Simulation summary

Task: estimate the optB86b-vdW on r2SCAN geometries result for interstitial Cr diffusion in tantalum carbide (TaC) in #225 (remark: not checked against measurements).
Answer: migration barrier (in all three dimensions) 1.21 eV and solution energy at the highest saddle (against bulk Cr) 8.19 eV

Q: What does HISS give for O-vacancy defect in a-In-Si-Zn-O of metal composition In:Si:Zn = 3:1:2 (atomic) (remark: a learned potential made the glass; not checked against measurements; in r2SCAN it would probably ionise first at most sites; a larger cell would probably lower r2SCAN's barrier at most sites)?
A: The standard deviation over sites of the lowest single-hop barrier (charge 0, the vacancy moves) is 0.85 eV.

Task: estimate the r2SCAN + Kubo-Greenwood on PBEsol geometries result for randomly placed F atoms on Ir sites in IrAl in Pm-3m (11.8 per 100 lattice sites, or 24% of the Ir sites, atoms at rest, averaged over directions) (remark: spin-orbit coupling, which is left out, would probably raise it; the lattice partly rebuilt itself on relaxing; not fully relaxed).
Answer: residual resistivity 189 μΩ cm and residual resistivity per defect concentration 16 μΩ cm per % of sites

Task: estimate the PBEsol result for Fe_6 cluster on α-cristobalite SiO2(101) with 4.9 single silanols per nm² (lowest form found, unreacted with the surface) (remark: the same calculation in r2SCAN+rVV10 missed its lab check; may include a change of the surface itself; rests on an intact structure that is metastable against reacting with the surface).
Answer: binding energy per atom against isolated adatoms (positive if bound) 2.49 eV, energy to detach one atom as an isolated adatom 3.36 eV, energy per atom relative to the bulk metal 2.40 eV, binding energy per atom against free atoms (positive if bound) 3.25 eV, energy to split into adsorbed clusters of 4 and 2 atoms 3.95 eV and energy to split into adsorbed clusters of 3 and 3 atoms 4.95 eV